Within HSE06-D3(BJ)//r²SCAN+rVV10, MoOCl4 adsorbed on α-cristobalite SiO2(101) surface with 4.9 NH2 groups per nm² (1.63 nm² cell) (remark: not checked against measurements; the slab has a lower form; the surface is metastable, as it has a lower form) is found to have a ΔE_ads for the molecularly adsorbed state (negative = stable) of -1.37 eV.
Within r²SCAN+rVV10, the reaction Ir(acac)3 → C15H20IrO6* + H* (by C-H scission; Ir(acac)3 = tris(acetylacetonato)iridium) at a full inhibitor layer of (dimethylamino)trimethylsilane (bound by SiMe3(NMe2) → SiC5H14N* + ½ H2; 1.9 per nm²) on bare Ru(0001) (1.57 nm² cell) (remark: an unconfirmed saddle; may include the layer's own decomposition; the inhibitors move aside, over an unknown barrier) is found to have a reacting H-Ru distance at the transition state of 1.72 Å.
Within optB88-vdW//r²SCAN+rVV10, the reaction Ru(PhEt)(Et-chd) → RuC8H12* + C8H10* (and then C8H10 leaves to the gas; Ru(PhEt)(Et-chd) = (1-ethyl-1,4-cyclohexadiene)(ethylbenzene)ruthenium) on amorphous Ta2O5 film surface with an areal OH density of 4.7/nm² (1.27 nm² cell) (remark: r2SCAN+rVV10 missed its lab check on barriers; a lower path may exist; crowded by its periodic images; one patch of a glass that a learned potential made; the saddle may be that of another motion; the slab has a lower form) is found to have a transition-state energy relative to the adsorbed state of 1.69 eV and an apparent activation energy relative to the separated reactants of 0.04 eV.
The reaction ZrCp(NMe2)3 → C11H22N3Zr* + H* (by C-H scission, with the H going to the surface's N; ZrCp(NMe2)3 = (cyclopentadienyl)tris(dimethylamido)zirconium) on clean (100)-oriented TiN surface (1.16 nm² cell) was studied in RPBE//r²SCAN+rVV10 (remark: not checked against measurements), where its energy change from isolated reactants to adsorbed products, surface annealed equals 2.41 eV.
The reaction Cu(hfac)2 → Cu(hfac)* + hfac* (Cu(hfac)2 = bis(hexafluoroacetylacetonato)copper) at a full inhibitor layer of aniline (bound by aniline → C6H6N* + ½ H2; 5.4 per nm²) on clean Cu(111) surface (1.48 nm² cell) was studied in optB88-vdW//r²SCAN+rVV10 (remark: not checked against measurements; a lower path may exist; an inhibitor lifts off the surface, over an unknown barrier; from a constrained structure, not a true saddle; includes a rearrangement of the surface; the inhibitors move aside, over an unknown barrier), where its apparent activation energy relative to the separated reactants equals 5.57 eV and its transition-state destabilization by the inhibitor (positive if raised), inhibited minus uninhibited surface at their respective best sites equals 7.33 eV.
Within ωB97M-V//r²SCAN+rVV10, MoF6 adsorbed on hexagonal-phase La2O3(0001) hydroxylated to 10.0 OH groups/nm² (1.20 nm² cell) (remark: not checked against measurements; includes a surface proton's move; the slab has a lower form; the surface has many forms, and lower ones may exist) is found to have a ΔE_ads for the molecularly adsorbed state (negative = stable) of -3.54 eV.
Within transition-state theory on r²SCAN+rVV10, the reaction O-H* + Hf(NMe2)4 → O-Hf(NMe2)3* + HNMe2 (Hf(NMe2)4 = tetrakis(dimethylamido)hafnium) at a full inhibitor layer of bis(dimethylamino)dimethylsilane (bound by SiMe2(NMe2)2 + H* → SiC4H12N* + C2H7N; 1.7 per nm²) on amorphous HfO2 film surface with an areal OH density of 6.7/nm² (1.19 nm² cell, gas at 10 Pa) (remark: not checked against measurements; from a constrained structure, not a true saddle; includes a rearrangement of the surface; one patch of a glass that a learned potential made; the top may be a constrained point on the way into the layer; with estimated vibrations) is found to have a common logarithm of the net per-site reaction rate in s⁻¹ at 150 °C, competition from other reactions ignored of -8.4, a common logarithm of the net per-site reaction rate in s⁻¹ at 250 °C, competition from other reactions ignored of -8.1 and a common logarithm of the net per-site reaction rate in s⁻¹ at 350 °C, competition from other reactions ignored of -7.9.
Within transition-state theory on optB88-vdW//r²SCAN+rVV10, the reaction Mo(PhEt)2 → C16H19Mo* + H* (by C-H scission; Mo(PhEt)2 = bis(ethylbenzene)molybdenum) at a full inhibitor layer of aniline (bound by aniline → C6H6N* + ½ H2; 2.7 per nm²), less one molecule per cell, on clean W(110) surface (1.48 nm² cell, gas at 10 Pa) (remark: not checked against measurements; with estimated vibrations) is found to have a log10 k_r (reverse reaction, k_r in s⁻¹) at 250 °C of 4.0.
Within r²SCAN+rVV10, the reaction Cl* + Hf(MeCp)2Me(OMe) → Me* + Hf(MeCp)2Cl(OMe) (Hf(MeCp)2Me(OMe) = methoxo(methyl)bis(methylcyclopentadienyl)hafnium) on Si(100) (2×1) reconstructed surface with every dimer atom capped by one Cl (1.18 nm² cell) is found to have a C–Si bond length of the newly formed bond in the product of 1.87 Å.
The reaction Co(C5H5)* + H2 → CoH(C5H5)* + H* (with that H on an atom that held the fragment) on amorphous Si3N4 with 4.3 NH2 and 4.3 NH per nm², carrying the product of N-H* + CoCp2 → N-Co(C5H5)* + CpH (1.16 nm² cell, gas at 10 Pa) was studied in transition-state theory on ωB97M-V//r²SCAN+rVV10 (remark: not checked against measurements; its edge-sharing tetrahedra may be unusually reactive; one patch of a glass that a learned potential made; the precursor's own reaction is doubtful; the reference surface relaxed to a lower form; the slab has a lower form), where its log10 k_r (reverse reaction, k_r in s⁻¹) at 250 °C equals 2.9.
The reaction O-H* + Hf(OiPr)4 → O-Hf(OiPr)3* + iPrOH (Hf(OiPr)4 = tetraisopropoxohafnium) on amorphous Al2O3 film surface with an areal OH density of 7.2/nm² (2.22 nm² cell, gas at 10 Pa) was studied in transition-state theory on r²SCAN+rVV10 (remark: this method missed its lab check on sticking probabilities; a lower path may exist; one patch of a glass that a learned potential made; the slab has a lower form), where its log10 k_r (reverse reaction, k_r in s⁻¹) at 250 °C equals 8.4.
Within r²SCAN+rVV10, bis(ethylcyclopentadienyl)ruthenium adsorbed on a full inhibitor layer of butylphosphonic acid (bound by BuPO3H2 + OH* → PC4H10O3* + H2O; 3.8 per nm²), less one molecule per cell, on OH-terminated disordered RuO2 layer on Ru(0001) at 3.8 OH/nm², modelling native ruthenium oxide (1.57 nm² cell) (remark: not checked against measurements; its electronic state is in doubt; one patch of a glass that a learned potential made; the reference layer relaxed to a lower form) is found to have a ΔE_ads for the molecularly adsorbed state (negative = stable) of -0.92 eV.
MoF6 adsorbed on clean (110)-oriented NiAl surface (0.92 nm² cell) was studied in RPBE//r²SCAN+rVV10 (remark: not checked against measurements; the adsorbed molecule has a nearly broken bond), where its ΔE_ads for the molecularly adsorbed state (negative = stable) equals -1.20 eV.
Within optB88-vdW//r²SCAN+rVV10, the reaction Ge-H* + MoOCl4 → Ge-Cl* + MoHOCl3 on 2×1 reconstruction of the Si0.5Ge0.5 (100) surface terminated with one hydrogen per dimerized atom (1.22 nm² cell) (remark: not checked against measurements; one random arrangement of the alloy) is found to have a final-state energy with products adsorbed, relative to reactants at infinite separation of -0.59 eV, an overall reaction energy, separated reactants to separated products of -0.10 eV and a byproduct desorption energy, E_des of 0.49 eV.
Within transition-state theory on optB88-vdW//r²SCAN+rVV10, the reaction MoO2Cl2 → MoOCl2* + O* at a full inhibitor layer of CF3C2H4SH (bound by CF3C2H4SH → C3H4SF3* + ½ H2; 5.9 per nm²), less one molecule per cell, on clean Mo(110) surface (1.54 nm² cell, gas at 10 Pa) (remark: not checked against measurements; from a constrained structure, not a true saddle; the inhibitors move aside, over an unknown barrier; the reference layer relaxed to a lower form; the top may be a constrained point on the way into the layer; with estimated vibrations) is found to have a base-10 logarithm of the unimolecular rate constant from the adsorbed state in s⁻¹ at 400 °C of 4.8.
Within transition-state theory on r²SCAN+rVV10, HfCl4 adsorbed on a full inhibitor layer of butanal (bound by butanal → C4H7O* + ½ H2; 5.4 per nm²) on clean Pt(111) surface (1.67 nm² cell, gas at 10 Pa) (remark: not checked against measurements; the adsorbed precursor has a lower state, perhaps behind a barrier; the reference layer relaxed to a lower form; with estimated vibrations) is found to have a common logarithm of the fraction of sites occupied by the intact molecule at equilibrium at 250 °C, disregarding reactions of -9.6.
Within transition-state theory on rev-vdW-DF2//r²SCAN+rVV10, the reaction O-H* + Hf(NMe2)4 → O-Hf(NMe2)3* + HNMe2 (Hf(NMe2)4 = tetrakis(dimethylamido)hafnium) at a full inhibitor layer of bis(dimethylamino)dimethylsilane (bound by SiMe2(NMe2)2 + H* → SiC4H12N* + C2H7N; 2.8 per nm²), less one molecule per cell, on wurtzite CoO(0001) with 5.7 bridging OH per nm² (a model of cobalt's native oxide) (1.40 nm² cell, gas at 10 Pa) (remark: not checked against measurements; from a constrained structure, not a true saddle; this method nearly closes the oxide's gap; with estimated vibrations) is found to have a common logarithm of the net per-site reaction rate in s⁻¹ at 150 °C, competition from other reactions ignored of -5.9, a common logarithm of the net per-site reaction rate in s⁻¹ at 250 °C, competition from other reactions ignored of -5.8 and a common logarithm of the net per-site reaction rate in s⁻¹ at 350 °C, competition from other reactions ignored of -5.7.